DFT results

r2SCAN+rVV10 gives t-ZrO2:Nd (P42/nmc) with 6.25% Nd on the cation sublattice and 1.56% charge-compensating V_O on the O sublattice (clamped to the polar phase's (001) plane at 0% biaxial strain, in its own lowest orientation, one quasi-random Zr30Nd2O63 cell) (remark: this method missed its lab check) a one third of the trace of the static dielectric tensor at fixed strain of 43.8, a static κ normal to the film at fixed strain, in-plane fourfold axis of 52.8, an ε_min^S (static, smallest principal value) of 20.7, an intermediate principal static dielectric constant (strain-clamped) of 48.0 and a largest principal static dielectric constant at fixed strain of 62.5.
GGA-PBEsol predicts that perovskite CaTiO3 with 1 Sc for Ti and 1 interstitial H in 8 formula units (lowest arrangement found, stress-free, space group P1, pseudocubic axes a ≤ b ≤ c, single domain at 0 K and fixed strain) (remark: the same calculation in r2SCAN+rVV10 missed its lab check; the cell is polar, so this may be a frozen ferroelectric's response; r2SCAN+rVV10 overestimates undoped CaTiO3's permittivity) has an avg. static dielectric constant κ of 116, a total (electronic + ionic) dielectric constant along a of 95.9, a static ε_r along b of 200 and a static ε_r along c of 50.8.